Simulation summary

monoclinic HfO2 in P21/c, interstitial Cu, charge +2, spin 1/2, about Ci symmetry, nucleus: O with 1 Cu at 1.91 Å and 3 Hf at 2.15 to 2.21 Å, 1.91 Å from the atom with the most spin, mean of 2 alike; HSE06; ¹⁷O A-tensor eigenvalue of smallest magnitude: -23.5 MHz; ¹⁷O HFC principal value A_ii (second largest in magnitude): -23.8 MHz; principal component of A(¹⁷O) with the largest absolute value: -72.6 MHz; core spin-polarisation contribution to A_iso(¹⁷O): 12.9 MHz
alpha-quartz silicon dioxide in P3₂21, boron substitutional on silicon complexed with a copper interstitial, charge +1, spin 1/2, about C1 symmetry, nucleus: O with 1 B at 1.54 Å, 1 Si at 1.66 Å and 1 Cu at 2.00 Å, 2.0 Å from the atom with the most spin; HSE06; ¹⁷O A-tensor eigenvalue of smallest magnitude: -39.2 MHz; ¹⁷O HFC principal value A_ii (second largest in magnitude): -39.3 MHz; principal component of A(¹⁷O) with the largest absolute value: -76.1 MHz; core spin-polarisation contribution to A_iso(¹⁷O): 8.95 MHz